[rev-vdW-DF2 on r2SCAN+rVV10 geometries] amorphous SiBCN with 8 at.% H (Si28B24N54C8H10 model), reaction Si-C + H2 → Si-H + H-C of one molecule with one Si-C bond, single site selected for low ETS, d(Si–C) = 1.82 Å, attacked Si bonded to 3 N + 1 C, leaving C to 1 B + 2 Si at θ = 106°, 133° from this bond (remark: the same calculation in r2SCAN+rVV10 missed its lab check on reaction energies; the glass is a bond-switching model; other bonds change too; this glass's gap and easiest reactions may be those of defects; the attacked bond doesn't fully break; counted from a lower form of the glass): energy of the product minus that of the free molecule plus the empty glass = 0.33 eV
[optB88-vdW//rev-vdW-DF2] the reaction Rh(cod)(Cp)* → Rh(cod)* + (Cp)* on Rh(111), cod: 1,5-cyclooctadiene (remark: this method puts whole depositions too far uphill): reaction energy relative to isolated adsorbed species, without coadsorbate interactions = -2.10 eV
[rev-vdW-DF2//r2SCAN+rVV10] amorphous SiO2 with 4.1 OH/nm², reaction O-[C3H9Si]* + HfCp2Cl2 → O-Hf(C5H5)2Cl* + [C3H9Si]Cl (HfCp2Cl2 = dichlorobis(cyclopentadienyl)hafnium) at a full inhibitor layer of (dimethylamino)trimethylsilane (bound by SiMe3(NMe2) + H* → SiC3H9* + C2H7N; 2.8 per nm²), cell footprint 1.45 nm² (remark: not checked against measurements; one patch of a glass that a learned potential made; the slab has a lower form): E(adsorbed products) − E(separated reactants) = 0.57 eV, reaction energy including product desorption, relative to the separated reactants = 0.44 eV
[HSE06-D3(BJ)//r2SCAN+rVV10] clean p(2×2)-reconstructed Ge(100) surface with asymmetric dimers, reaction SiH3Cl → SiH3* + Cl*, cell footprint 1.28 nm² (remark: not checked against measurements): E(adsorbed products) − E(separated reactants) = -1.44 eV
[rev-vdW-DF2] reaction RuH* + H* → Ru* + H2* on Ru(0001) (remark: this method puts whole depositions too far uphill): reaction energy relative to isolated adsorbed species, without coadsorbate interactions = 0.47 eV
[r2SCAN+rVV10//rev-vdW-DF2] CH3CH2C* → CH3CHC* + H* on Ir(211) (remark: not checked against measurements): reaction energy relative to isolated adsorbed species, without coadsorbate interactions = -0.39 eV
[optB88-vdW//rev-vdW-DF2] surface reaction HCl* + O* → OH* + Cl* on the Si-terminated tetragonal MoSi2(112) surface (remark: not checked against measurements): reaction energy relative to isolated adsorbed species, without coadsorbate interactions = -1.64 eV
[r2SCAN+rVV10//rev-vdW-DF2] decomposition of adsorbed MoO(CH2CHCH2) to adsorbed MoO and adsorbed CH2CHCH2 on the Mo(321) surface (remark: this method puts whole depositions too far uphill): reaction energy relative to isolated adsorbed species, without coadsorbate interactions = -0.38 eV
[optB88-vdW//r2SCAN+rVV10] hydroxylated hexagonal La2O3(0001), with 10.0 OH per nm², reaction SiMe3(NMe2) → SiMe3* + NMe2* (with further changes of bonds; SiMe3(NMe2) = (dimethylamino)trimethylsilane), 1.20 nm² cell (remark: not checked against measurements; other bonds change too; the slab has a lower form; the surface has many forms, and lower ones may exist): E(adsorbed products) − E(separated reactants) = -1.72 eV
[RPBE//rev-vdW-DF2] the reaction CH3CHCH2N(CH3)CH3* → CH3N(CH3)CH2CHCH2* + H* on Ni/Si-terminated NiSi(111) (remark: not checked against measurements): reaction energy relative to isolated adsorbed species, without coadsorbate interactions = 0.04 eV
[RPBE//rev-vdW-DF2] SiCl3CH3* → SiCl2CH3* + Cl* on Ru/Si-terminated RuSi(110) with the CsCl structure (remark: not checked against measurements): reaction energy relative to isolated adsorbed species, without coadsorbate interactions = -0.51 eV
[rev-vdW-DF2] SiH2OH_ads → SiHOH_ads + H_ads on silicon-terminated Mo3Si(110) (remark: not checked against measurements): reaction energy relative to isolated adsorbed species, without coadsorbate interactions = 0.09 eV